Calculated properties

When LiNbOsPb in F-43m (on the lattice of LiNbOsSn) is calculated with DFT (LDA) (remark: without LO-TO splitting), the maximum zone-center phonon frequency (no LO-TO splitting) is 403 cm⁻¹.